First-principles data

formula	space group	case	experimental value	method	remark	formation enthalpy [eV atom⁻¹]
InGaAsP	Cm	-	-	PET-OMat-S (machine-learned potential)	-	-0.28
Ni$_2$BaGeSi	I4mm	-	-	PBEsol	doubtful: it includes the strain energy of another functional's geometry	-0.49
CrCoAs2	Pmc21	-	-	SCAN	doubtful: it includes the strain energy of another functional's geometry	-0.31
Li3Cu2Zn3	P4mm	-	-	PBEsol	doubtful: it includes the strain energy of another functional's geometry	-0.06
NbScPb$_2$O$_6$	Pmm2	-	-	PBEsol	-	-2.38
Sn$_2$In$_3$Cu$_3$	P4mm	-	-	PBE	-	0.12
PbPtSi	F-43m	-	-	SevenNet-l3i5 (machine-learned potential)	-	-0.07
In4Te2SeS	P3m1	P3m1 order with 12% unlike pairs	-	LDA	-	-0.41
CuNi$_2$Ru	P-6m2	-	-	r2SCAN	doubtful: it includes the strain energy of another functional's geometry	0.14
Co$_2$MgO$_3$	Cmc2$_1$	-	-	PBEsol	-	-1.32
alpha-GeSe	-	-	formation enthalpy -50.3 kJ/mol (298.15 K)	PET-OMat-S (machine-learned potential)	doubtful: it includes the strain energy of another functional's geometry	-0.22
Pt$_5$Th	P6/mmm	-	-	optB86b-vdW	doubtful: it includes the strain energy of another functional's geometry	-0.79
AgBiO2	P4mm	-	-	vdW-DF-cx	doubtful: it includes the strain energy of another functional's geometry	-0.66
ZnSiO$_3$	Ibam	-	ZnSiO3 (phase not stated): formation enthalpy -294.6 kcal/mol (298 K)	PBE	-	-2.25
ZnMg$_2$O$_3$	P-3m1	-	-	PBE	-	-2.25
Zn$_2$Ag$_3$	R-3m	-	-	PBE	-	-0.01